{"formula": "tetragonal CaPbZrHfO6", "sg": "I-4", "xc": "PBEsol", "remark": "doubtful", "average electron effective mass [m_e]": 0.45}
{"formula": "monoclinic Cd3S2Se", "sg": "Cm", "xc": "PBEsol", "average electron effective mass [m_e]": 0.09}
{"formula": "orthorhombic LuGaYN3", "sg": "Imm2", "xc": "RPBE", "average electron effective mass [m_e]": 0.34}
{"formula": "HfSiO4", "sg": "Ima2", "case": "-1% uniaxial strain along [100]", "xc": "AM05", "average electron effective mass [m_e]": 2.38}
{"formula": "rhombohedral MgCdSnGeO6", "sg": "R3", "case": "-1.5% equibiaxial strain in (0001)", "xc": "vdW-DF-cx", "average electron effective mass [m_e]": 0.22}
{"formula": "trigonal ScInYN3", "sg": "P-3m1", "case": "+1.5% biaxial strain parallel to (0001), zero out-of-plane strain", "xc": "PBE", "average electron effective mass [m_e]": 0.36}
{"formula": "monoclinic Cd2Sc2InGaO8", "sg": "C2/m", "case": "-3% biaxial strain parallel to (010), zero out-of-plane strain", "xc": "SCAN", "average electron effective mass [m_e]": 0.29}
{"formula": "HfTiSi2O8", "sg": "I-4m2", "xc": "PBE", "remark": "doubtful", "average electron effective mass [m_e]": 3.51}
{"formula": "calcite CaCO3", "sg": "R-3c", "case": "+1.6% biaxial strain in the (0001) plane", "xc": "PBEsol", "average electron effective mass [m_e]": 1.69}
{"formula": "cubic Li2MgZnH6", "sg": "Fm-3m", "xc": "PBEsol", "average electron effective mass [m_e]": 0.30}
{"formula": "monoclinic CdSnGe2O7", "sg": "C2", "case": "uniaxially strained by +1% along [100]", "xc": "LAK", "average electron effective mass [m_e]": 0.28}
{"formula": "hexagonal MoSeTe", "sg": "P-6m2", "xc": "rev-vdW-DF2", "average electron effective mass [m_e]": 0.71}